gas-phase dissociative ionization e⁻ + Nb(NtBu)(OH) → Nb(NtBu) + OH⁺ + 2 e⁻ by B2GP-PLYP-D3(BJ)//ωB97X-D3(BJ) (remark: not checked against measurements; a ground state's spin is unsure) -> thermochemical threshold energy at 0 K 17.82 eV
gas-phase dissociative electron attachment e⁻ + InMe(CF3) → InMe⁻ + CF3 by r2SCAN-D4//ωB97X-D3(BJ) (remark: not checked against measurements) -> thermochemical threshold energy at 0 K 0.89 eV
gas-phase dissociative ionization e⁻ + SiMe3(CH2tBu) → SiMe3⁺ + CH2tBu + 2 e⁻ by B2GP-PLYP-D3(BJ)//ωB97X-D3(BJ) (remark: not checked against measurements) -> thermochemical threshold energy at 0 K 9.85 eV
dissociative electron attachment to gas-phase MoCl(CO)3 yielding Cl⁻ and Mo(CO)3 by ωB97M-V//ωB97X-D3(BJ) (remark: not checked against measurements) -> thermochemical threshold energy at 0 K 0.19 eV
gas-phase dissociative electron attachment e⁻ + WCl5(SMe) → WCl5⁻ + SMe by ωB97M-V//ωB97X-D3(BJ) (remark: not checked against measurements; far from the other functionals) -> thermochemical threshold energy at 0 K -2.44 eV
dissociative ionization of gaseous LiBr by electron impact to form Li⁺ + Br + 2 e⁻ by B2GP-PLYP-D3(BJ)//ωB97X-D3(BJ) (remark: not checked against measurements) -> thermochemical threshold energy at 0 K 9.59 eV
gas-phase dissociative electron attachment e⁻ + MoCp2Cl2 → MoCpCl2 + Cp⁻ by ωB97M-V//ωB97X-D3(BJ) (remark: not checked against measurements) -> thermochemical threshold energy at 0 K 0.76 eV
gas-phase dissociative ionization e⁻ + Ru(allyl)I(CO) → Ru(allyl)I⁺ + CO + 2 e⁻ by B2GP-PLYP-D3(BJ)//ωB97X-D3(BJ) (remark: not checked against measurements; a ground state's spin is unsure) -> thermochemical threshold energy at 0 K 10.07 eV
gas-phase dissociative ionization e⁻ + SnMe2I2 → SnMeI2 + CH3⁺ + 2 e⁻ by CCSD(T)//ωB97X-D3(BJ) (remark: not checked against measurements) -> thermochemical threshold energy at 0 K 12.62 eV
gas-phase dissociative ionization e⁻ + Al(vinyl)Cl2 → AlCl2⁺ + C2H3 + 2 e⁻ by B2GP-PLYP-D3(BJ)//ωB97X-D3(BJ) (remark: not checked against measurements) -> thermochemical threshold energy at 0 K 11.73 eV
the gas-phase dissociative ionization e⁻ + TaClBr4 → TaClBr3 + Br⁺ + 2 e⁻ by PBE0-D3(BJ)//ωB97X-D3(BJ) (remark: not checked against measurements) -> thermochemical threshold energy at 0 K 14.66 eV
dissociative ionization of gaseous GeCl2(OH) to GeCl2⁺ + OH + 2e⁻ by electron impact by r2SCAN-D4//ωB97X-D3(BJ) (remark: not checked against measurements) -> thermochemical threshold energy at 0 K 12.29 eV
gas-phase electron–BHF2 collision process yielding the BHF⁺ fragment ion, a neutral F atom and 2 free electrons by ωB97M-V//ωB97X-D3(BJ) (remark: not checked against measurements) -> thermochemical threshold energy at 0 K 15.27 eV
gas-phase dissociative ionization e⁻ + GaH2(NMe3) → GaH(NMe3) + H⁺ + 2 e⁻ by CCSD(T)//ωB97X-D3(BJ) (remark: not checked against measurements) -> thermochemical threshold energy at 0 K 15.62 eV
gas-phase dissociative ionization e⁻ + Co(C2Me2)(CO)(NO) → Co(C2Me2)(NO)⁺ + CO + 2 e⁻, C2Me2: 2-butyne by PBE0-D3(BJ)//ωB97X-D3(BJ) (remark: not checked against measurements; a ground state's spin is unsure) -> thermochemical threshold energy at 0 K 8.20 eV
dissociative electron attachment to gas-phase HONO yielding O⁻ and N(OH), parent molecule: nitrous acid by PBE0-D3(BJ)//ωB97X-D3(BJ) (remark: not checked against measurements) -> thermochemical threshold energy at 0 K 3.97 eV